compound	space group	theory	density of states at the Fermi level [per eV per atom]
Hf5P2Te4	R-3m	r2SCAN+rVV10	0.24